{"formula": "monoclinic MnZnP₂O₇", "sg": "No. 14", "xc": "r²SCAN+U", "rms displacement at 298 K (P, a) [Å]": 0.065, "rms displacement at 298 K (P, b) [Å]": 0.068, "rms displacement at 298 K (P, c) [Å]": 0.070, "rms displacement at 298 K (O, a) [Å]": 0.092, "rms displacement at 298 K (O, b) [Å]": 0.090, "rms displacement at 298 K (O, c) [Å]": 0.101}
{"formula": "Sc3Ni4Si4", "sg": "Immm", "xc": "DFT-r2SCAN", "rms displacement at 298 K (Si, a) [Å]": 0.065, "rms displacement at 298 K (Si, b) [Å]": 0.069, "rms displacement at 298 K (Si, c) [Å]": 0.067}
{"formula": "orthorhombic USm₂S₅", "sg": "No. 62", "xc": "DFT-r2SCAN", "rms displacement at 298 K (S, a) [Å]": 0.090, "rms displacement at 298 K (S, b) [Å]": 0.087, "rms displacement at 298 K (S, c) [Å]": 0.085}
{"formula": "ReO2Cl3", "sg": "Pnnm", "xc": "r²SCAN+rVV10", "rms displacement at 298 K (Cl, a) [Å]": 0.151, "rms displacement at 298 K (Cl, b) [Å]": 0.149, "rms displacement at 298 K (Cl, c) [Å]": 0.173}
{"formula": "monoclinic Al₉Ir₂", "sg": "No. 14", "xc": "DFT-r2SCAN", "rms displacement at 298 K (Ir, a) [Å]": 0.056, "rms displacement at 298 K (Ir, b) [Å]": 0.056, "rms displacement at 298 K (Ir, c) [Å]": 0.057, "rms displacement at 298 K (Al, a) [Å]": 0.094, "rms displacement at 298 K (Al, b) [Å]": 0.088, "rms displacement at 298 K (Al, c) [Å]": 0.098}
{"formula": "monoclinic potassium heptafluoroprotactinate(V)", "sg": "No. 15", "xc": "DFT-r2SCAN", "rms displacement at 298 K (K, a) [Å]": 0.127, "rms displacement at 298 K (K, b) [Å]": 0.134, "rms displacement at 298 K (K, c) [Å]": 0.156, "rms displacement at 298 K (Pa, a) [Å]": 0.096, "rms displacement at 298 K (Pa, b) [Å]": 0.099, "rms displacement at 298 K (Pa, c) [Å]": 0.094}
{"formula": "triclinic BiMnO₅As", "sg": "No. 2", "xc": "r²SCAN+U", "rms displacement at 298 K (As, a) [Å]": 0.084, "rms displacement at 298 K (As, b) [Å]": 0.079, "rms displacement at 298 K (As, c) [Å]": 0.080, "rms displacement at 298 K (O, a) [Å]": 0.102, "rms displacement at 298 K (O, b) [Å]": 0.104, "rms displacement at 298 K (O, c) [Å]": 0.107}
{"formula": "monoclinic InPd₂Sr₂", "sg": "No. 15", "xc": "DFT-r2SCAN", "rms displacement at 298 K (Sr, a) [Å]": 0.108, "rms displacement at 298 K (Sr, b) [Å]": 0.107, "rms displacement at 298 K (Sr, c) [Å]": 0.114, "rms displacement at 298 K (Pd, a) [Å]": 0.115, "rms displacement at 298 K (Pd, b) [Å]": 0.113, "rms displacement at 298 K (Pd, c) [Å]": 0.104}
{"formula": "Co8Al", "sg": "I4/mmm", "xc": "DFT-r2SCAN", "rms displacement at 298 K (Co, c) [Å]": 0.066, "rms displacement at 298 K (Co, perpendicular to c) [Å]": 0.067, "rms displacement at 298 K (Al, c) [Å]": 0.071, "rms displacement at 298 K (Al, perpendicular to c) [Å]": 0.072}
{"formula": "Ba2Ni3F10", "sg": "C2/m", "xc": "r²SCAN+U", "rms displacement at 298 K (F, a) [Å]": 0.109, "rms displacement at 298 K (F, b) [Å]": 0.116, "rms displacement at 298 K (F, c) [Å]": 0.115}
{"formula": "monoclinic Hf₃Sr₂O₈", "sg": "No. 12", "xc": "DFT-r2SCAN", "rms displacement at 298 K (O, a) [Å]": 0.083, "rms displacement at 298 K (O, b) [Å]": 0.081, "rms displacement at 298 K (O, c) [Å]": 0.081}
{"formula": "triclinic C₆H₁₂Li₂O₁₂S₂", "sg": "No. 2", "xc": "r²SCAN+rVV10", "rms displacement at 298 K (S, a) [Å]": 0.107, "rms displacement at 298 K (S, b) [Å]": 0.103, "rms displacement at 298 K (S, c) [Å]": 0.102}